BEEF-vdW predicts that a neutral Ge-on-Cu antisite (5-fold site) in La2PdCu3Ge4 [P-4m2] (30-atom cell, from the pure elements) (remark: doubtful: it includes the strain energy of another functional's geometry) has an E_f of 0.7 eV.

TASK gives neutral antisite selenium on the tantalum sublattice (Se(Ta)) (site 3 of 3) in MoTa3S7Se [R3m, rhombohedral] (cell size N_atoms = 36) a density of states N(E) averaged over approximately E_F ± 0.4 eV of 0.322 states/eV per atom.